First-principles data

We ran DFT-LDA on HfTiV2O8 in Imm2 (+1.6% biaxial strain in the (001) plane) and found that its volume per atom is 10.5 Å^3/atom.